Calculated properties

- thermal ALD of Mo5Si3 on Si-terminated Mo5Si3(110) from Mo(CO)6, then SiHCl3, then H2, doses: 10 Pa for 2 s then 100 Pa for 10 s then 100 Pa for 10 s, with 5 s purges: a mean-field microkinetic model on optB88-vdW//rev-vdW-DF2 (worse than guessing on published processes) (remark: this model missed its lab check; growth from the precursor alone may be false; the model has no sink for the precursor's carbon, so any that stays limits growth; some by-products' volatility is assumed; no growth of Mo5Si3, with solid SiO2 favoured; that may be false, as this functional puts deposition too far uphill) net growth per cycle of molybdenum at a deposition temperature of 100 °C 0.00 atoms/nm², net growth per cycle of silicon at a deposition temperature of 100 °C 0.00 atoms/nm²
- thermal ALD of MoSi2 on Mo/Si-terminated tetragonal MoSi2(110) from Mo((CH3)3CN)2(N(CH3)2)2, then SiHCl3, then H2, doses: 10 Pa for 2 s then 100 Pa for 10 s then 100 Pa for 10 s, with 5 s purges: a mean-field microkinetic model on r2SCAN+rVV10//rev-vdW-DF2 (worse than guessing on published processes) (remark: this model missed its lab check; growth from the precursor alone may be false; the model has no sink for the precursor's carbon, so any that stays limits growth; some by-products' volatility is assumed; saturation is unsure, as dense layers rebuild the surface; no growth of MoSi2, with solid Si3N4 favoured; that may be false, as this functional puts deposition too far uphill) net growth per cycle of molybdenum at a deposition temperature of 400 °C 0.0062 atoms/nm², net growth per cycle of silicon at a deposition temperature of 400 °C 0.013 atoms/nm²
- thermal ALD of Mo on Mo(110) using Mo(CO)6 and CH3CH2OH, doses: 10 Pa for 2 s then 100 Pa for 10 s, with 5 s purges: a mean-field microkinetic model on rev-vdW-DF2 (worse than guessing on published processes) (remark: this model missed its lab check; the model has no sink for the precursor's carbon, so any that stays limits growth; saturation is unsure, as dense layers rebuild the surface; no growth of Mo, with solid C favoured; that may be false, as this functional puts deposition too far uphill; the precursor alone deposits more if its residues can form a compound; a gap in growth may be false, as a full layer can jam in the model) net growth per cycle of molybdenum at a deposition temperature of 300 °C 0.00 atoms/nm²
- thermal atomic layer deposition of Mo2N from MoOCl4 followed by NH3 and then H2 on the Mo/N-terminated (001) surface of β-Mo2N, doses: 10 Pa for 2 s then 100 Pa for 10 s then 100 Pa for 10 s, with 5 s purges: a mean-field microkinetic model on optB88-vdW//rev-vdW-DF2 (worse than guessing on published processes) (remark: this model missed its lab check; the model lacks some of a nitride's states, so a lack of growth may be false; saturation is unsure, as dense layers rebuild the surface; no growth of Mo2N; that may be false, as this functional puts deposition too far uphill) net growth per cycle of molybdenum at a deposition temperature of 400 °C -0.079 atoms/nm², net growth per cycle of nitrogen at a deposition temperature of 400 °C -0.039 atoms/nm²